First-principles data

formula	case	theory	remark	ΔE per added molecule (3.21 → 3.85 molecules/nm², ΔE < 0 favorable) [eV]	ΔE per added molecule (3.85 → 4.81 molecules/nm², ΔE < 0 favorable) [eV]
bare Ni(111) surface	ordered monolayer of the phosphonic acid C2H7O3P (R-PO(OH)2 → RPO3H* + ½ H2, R = ethyl)	BEEF-vdW on rev-vdW-DF2 geometries	not checked against measurements; a small difference, which magnifies errors	-0.6	-1.3